DFT results

At the r²SCAN+rVV10 level, Co substituting for Ni (next to 4 Mo and 8 Pt) in MoPt4Ni3 (C2/m) (1 of 12 replaced) (remark: doubtful) shows a total spin magnetic moment of the cell of 13.28 Bohr magnetons. At the vdW-DF3-opt1 level, a neutral Cu-on-Sn antisite in Pd2CuSn (P4/mmm) (32-atom cell) (remark: doubtful: the average over energy may be far from the value at the Fermi level itself, and can even change the other way) shows a mean density of states in a window of roughly ±0.4 eV centred on EF of 0.343 states/eV per atom.